Within rev-vdW-DF2, N2O13Sn4 (space group P21) is found to have a net magnetization of 0.00 Bohr magnetons per atom.
Within HSE, O6PuS (space group C2/m) is found to have a theoretical minimum direct energy gap of 3.56 eV.
Li10Mg9Ta4O24 (space group P1) was studied in HSE, where its theoretical band gap equals 6.14 eV.
Within GGA-PBEsol, Al26B54Lu (space group P6/mmm) is found to have a volume per atom of 8.6 Å³ per atom.
a (101)-oriented NiSiV surface (space group Pnma) was studied in r²SCAN, where its surface formation energy equals 2.52 J m-2.
Within r²SCAN, BLa2N3 (space group Cmcm) is found to have a density of 6.39 g/cm³, a formation energy ΔE_cp relative to the most competing phases of 86 meV/atom and a cohesive energy (E_coh) of 6.22 eV atom⁻¹.
Within r²SCAN, IrO6Y2 (space group P21/c) is found to have a volume per atom of 13.0 Å³ per atom.
Within r2SCAN+rVV10, PdTe2 (space group P-3m1) is found to have a modulus of elasticity in shear of 27 GPa and an E of 70 GPa.
Ge4Pt8SbSi3Ti8 (space group I-4m2) was studied in r²SCAN, where its heat of formation equals -0.96 eV atom⁻¹.
beta′-As2Te3 (space group P21/m) was studied in the single-layer tool (HSE06, on r2SCAN+D4's structure), where its E_g (HSE06, freestanding monolayer) equals 1.15 eV.
Bi2Zr (space group Pnnm) was studied in r2SCAN+rVV10, where its volume per atom equals 26.9 Å³ per atom.
Within r²SCAN, GaInPtYb (space group Cmc21) is found to have a modulus of elasticity in shear of 34 GPa and an E of 91 GPa.
GaNa26Nb7O32 (space group P1) was studied in r²SCAN, where its K_0 equals 73 GPa.
Within HSE, SrO (space group R-3m) is found to have a theoretical band gap of 4.62 eV. In experiments on SrO (NaCl type, Fm-3m), the band gap is 6.0 eV (approximate).
Cs2PbSe2 (space group P21/c) was studied in r2SCAN+rVV10, where its net magnetization equals 0.00 Bohr magnetons per atom.
Within G0W0 with spin-orbit coupling, F6NaNb (space group R-3) is found to have a theoretical band gap of 10.12 eV.